Computed values

According to DFT-PBEsol, NbO₄Cl (P2₁) has a heat of formation of -1.4 eV atom⁻¹.

At the DFT-PBEsol level, TiSe₂O₆ (P2₁) shows a heat of formation of -1.6 eV atom⁻¹.

According to r2SCAN+rVV10, Ti₄Na₅Rb₃O₁₂ (Cm) has a heat of formation of -2.7 eV atom⁻¹.

At the r2SCAN+rVV10 level, orthorhombic barium fluoride shows a heat of formation of -4.2 eV atom⁻¹. Measurements on BaF2 (α) find a formation enthalpy of -1208.8 kJ/mol (single crystal, 298.15 K, solution calorimetry).

According to DFT-r2SCAN, UNa₄OS₄ (I4/m) has a heat of formation of -1.7 eV atom⁻¹.

According to DFT-r2SCAN, AlB2-type ZrB2 (P6/mmm) has a heat of formation of -1.1 eV atom⁻¹. Experimentally, ZrB2 (P6/mmm) has a formation enthalpy of -78 kcal/mol (single crystal, 298.15 K).

At the DFT-r2SCAN level, BAsS₄ (I4̄) shows a heat of formation of -0.2 eV atom⁻¹.

According to DFT-PBE, Tc₂TaP (Fm3̄m) has a heat of formation of -0.3 eV atom⁻¹.